TaNi6Al in P4/mmm
functional: r²SCAN
average volume per atom: 11.5 Å³ per atom

Ba12Ni2Sn5 in No. 174
functional: r²SCAN
net spin moment: 0.00 μB/atom

Ca2FeBrF6 in No. 99
functional: the learned potential PET-OMATPES, at its own relaxed structure and not DFT's
relaxed volume (MLIP only): 16.60 Å³ per atom
energy of formation from structural optimisation using only a machine-learning force field: -2.993 eV per atom
energy relative to competing phases after MLIP-only relaxation: 327 meV per atom

YRuZnH6 in No. 216
functional: r²SCAN
average volume per atom: 8.8 Å³ per atom

TlSc(SO4)2 in No. 164
functional: an optimally tuned hybrid (PBE-based, with a spin-orbit correction)
computed difference between the minimum direct gap and the fundamental gap with the optimally tuned hybrid functional: 0.20 eV

KCoBr3 in No. 167
functional: r²SCAN+rVV10
average volume per atom: 26.5 Å³ per atom

BeZrN2 in No. 122
functional: r²SCAN
E_f: -1.25 eV per atom

Fe7Pd5 in No. 123
functional: r²SCAN
net spin moment: 1.87 μB/atom

PbS2 in No. 164
functional: r²SCAN+rVV10
density: 6.18 g/cm^3
cohesive energy E_c: 3.17 eV per atom

ZrPdSi in No. 62
functional: r²SCAN
E_f: -1.04 eV per atom

W2NiB2 in I4/mmm
functional: r²SCAN
shear modulus: 145 GPa
Young's modulus of elasticity: 366 GPa

Be2PO2F5 in C2
functional: GGA-PBE
density: 1.13 g/cm^3
signed distance to the hull of all other phases (positive above): 17 meV per atom
cohesive energy E_c: 5.12 eV per atom